{"compound": "C7H7BrN2S", "space_group": "P-1", "system": "at 2 GPa", "method": "DD-RSH-CAM", "calculated band gap [eV]": 5.58}
{"compound": "Ge2Ga2Te5", "space_group": "P-3m1, no. 164", "system": "biaxial ε_∥ = +0.5%, (0001) plane", "method": "r2SCAN+rVV10", "calculated band gap [eV]": 0.00}
{"compound": "TiCo6Pt5", "space_group": "Cmmm, no. 65", "method": "r2SCAN+rVV10", "remark": "doubtful", "calculated band gap [eV]": 0.00}
{"compound": "Ca4Sn2S3O5", "space_group": "Pm", "system": "+1% biaxial strain in the (001) plane, other dimensions held", "method": "LAK", "calculated band gap [eV]": 1.46}
{"compound": "Cu2Pb2PBi3", "space_group": "C2", "method": "SOGGA", "calculated band gap [eV]": 0.00}
{"compound": "La4In5Se13", "space_group": "Pbam, no. 55", "method": "DFT-r2SCAN", "calculated band gap [eV]": 0.00}
{"compound": "Co3Pt3Cu", "space_group": "Cm, no. 8", "method": "DFT-PBEsol", "calculated band gap [eV]": 0.00}
{"compound": "C28H22O2S4", "space_group": "P21/c, no. 14", "system": "0.5 GPa", "method": "HSE06+D3(BJ)", "remark": "doubtful: the cell isn't fully relaxed", "calculated band gap [eV]": 1.75}
{"compound": "HgZnSSe", "space_group": "P2/m", "system": "on the lattice of CdZnSSe", "method": "DFT-HSE06", "calculated band gap [eV]": 0.00}
{"compound": "CO2", "space_group": "P42/mnm", "system": "at 4 GPa", "method": "evGW0@PBEsol", "calculated band gap [eV]": 10.61}
{"compound": "Ba3ZrTi2O9", "space_group": "Pmm2", "system": "+3% biaxial strain in the (010) plane, other dimensions held", "method": "DFT-HSE06", "calculated band gap [eV]": 3.54}
{"compound": "In4Al2N3P3", "space_group": "P3m1, no. 156", "method": "WC", "calculated band gap [eV]": 0.00}
{"compound": "InAuSb", "space_group": "F-43m, no. 216", "method": "WC", "calculated band gap [eV]": 0.00}
{"compound": "TaNbS4", "space_group": "R3m, no. 160", "method": "HISS+SOC", "calculated band gap [eV]": 0.00}
{"compound": "CsAlTe2", "space_group": "Immm", "system": "at 8 GPa", "method": "DSH", "calculated band gap [eV]": 1.97}
{"compound": "Ca2OS", "space_group": "I-42d, no. 122", "method": "DFT-HSE06", "calculated band gap [eV]": 4.19}